DFT results

r2SCAN run on beta-PtO2 (Pnnm), neutral Pt vacancy, 24-atom cell, O-rich finished: ΔEf = 2.65 eV
LDA run on La9Co2Sn3 (P-3m1), point defect V_La^{×} (13-fold site), 28-atom cell, from the pure elements (remark: doubtful: it includes the strain energy of another functional's geometry) finished: ΔEf = 1.86 eV
LDA run on In3AlAs4 (R-3m), point defect V_As^{×} (next to 3 Al and 3 In), 32-atom cell, from the pure elements (remark: doubtful: it includes the strain energy of another functional's geometry) finished: ΔEf = 0.66 eV
r2SCAN run on Li6PO5Cl (F-43m), neutral Cl interstitial, 52-atom cell, from the pure elements finished: ΔEf = 6.48 eV
PBEsol run on Ti3FePd12 (P-6m2), point defect B_i^{×}, 48-atom cell, from the pure elements finished: ΔEf = 0.23 eV
SevenNet-l3i5 (machine-learned potential) run on Ga3Al4BN8 (Cm), neutral Al vacancy (site 3 of 3), 32-atom cell, from the pure elements (remark: doubtful: the cell, or its vacuum, may be too small for this result) finished: ΔEf = 7.46 eV
HSE06 run on WMo5Ir4Pt2 (Pmm2), point defect V_Mo^{×} (site 3 of 5), 48-atom cell, from the pure elements (remark: doubtful: it includes the strain energy of another functional's geometry) finished: ΔEf = 4.00 eV
PBEsol run on VMo6 (R-3m), neutral V vacancy, 28-atom cell, Mo-rich (remark: doubtful) finished: ΔEf = 3.31 eV